Simulation summary

[r2SCAN] Ca3NiSi3 (space group C2/m): minimum Ni–Si interatomic distance = 2.38 Å, nearest-neighbour spacing d(Si–Si) = 2.43 Å, minimum Ca–Si interatomic distance = 2.93 Å
[r2SCAN] monoclinic La2GaSn2 (space group C2/m): minimum Ga–Sn interatomic distance = 2.72 Å, minimum La–Ga interatomic distance = 3.09 Å